Formula; Symmetry; Case; Functional; Remark; Result
lanthanum iridium germanide (LaIr4Ge6); -; film with its surfaces parallel to the (001) planes, thickness ≈ 9 Å, indices referred to the ordered cell, Sn substituted for the outermost Ge; SG4; -; work function Φ 4.4 eV
thallium vanadium chloride (Tl2VCl6); Fm-3m; -; PBEsol; -; calculated band gap 0.0 eV
CsMnBiCl6; P312; -; MACE-MPA-0 (machine-learned potential); without LO-TO splitting; highest optical phonon frequency at Γ 245 cm⁻¹
Ga2Al2AsSb3; Pm; neutral antisite Sb on the As sublattice (SbAs) (next to 1 Al and 3 Ga), 32-atom supercell, referenced to the pure elements; PBEsol; -; energy of formation 0.3 eV
chalcopyrite CdSiAs2; -; Ga-on-Cd substitution (GaCd), on 1 of 10 sublattice sites; vdW-DF-cx; doubtful: it includes the strain energy of another functional's geometry; substitution energy 0.6 eV
NaMnSi2O6; C2/c; Ni-on-Mn substitution (NiMn), on 1 of 4 sublattice sites; HSE06; -; substitution energy 2.1 eV
Zr2SbP; P63/mmc; (11-20) surface, 7.6 Å film; BEEF-vdW; -; electronic DOS in a window of about ±0.2 eV centered on the Fermi energy 0.599 states/eV per atom
Zr8C5N3; R-3m; O-on-N substitution (ON), on 1 of 6 sublattice sites; HSE06; doubtful: it includes the strain energy of another functional's geometry; substitution energy -1.8 eV
PdAu3 intermetallic; Pmm2; neutral O interstitial (O_i), supercell of 32 atoms; r²SCAN; -; maximum host-atom displacement 0.280 Å
TaIrRh intermetallic; P6_3/mmc; -; vdW-DF2; doubtful: it includes the strain energy of another functional's geometry; ΔHf -0.4 eV per atom
Ti3Fe2In intermetallic; P4/mmm; -; r²SCAN; -; volume per atom 15 Å^3/atom
hafnium rhodium phosphide (HfRhP); P31m; neutral antisite Rh on the Hf sublattice (RhHf), supercell of 27 atoms; LDA; -; electronic DOS in a window of about ±0.4 eV centered on the Fermi energy 0.533 states/eV per atom
hafnium copper arsenide (Hf6CuAs2); P-62m; (10-10) surface plane, film 19.0 angstroms in thickness; r²SCAN+SOC; -; calculated band gap 0.0 eV
cadmium zinc oxide (CdZn5O6); P31m; neutral O monovacancy (VO) (site 3 of 3), supercell of 36 atoms; r²SCAN; -; "calculated largest energy gap near the Fermi level 1.617 eV; calculated gap between the highest occupied and lowest unoccupied levels 1.617 eV"
thallium zirconium bromide (Tl2ZrBr6); R-3; Cd-on-Tl substitution (CdTl), on 1 of 8 sublattice sites; optB86b-vdW; doubtful: it includes the strain energy of another functional's geometry; substitution energy 1.5 eV
ZnGa2S2Se2; P1; -; PBEsol; -; "directionally averaged hole effective mass (harmonic mean) 0.353 m0; Hill shear modulus 27.70 GPa; Young's modulus (Voigt–Reuss–Hill average) 69.07 GPa; highest Γ-point phonon frequency of the simulation cell 349.8 cm⁻¹; Hill-averaged Poisson ratio 0.247; longitudinal wave speed cL in a polycrystal 4.243 km/s"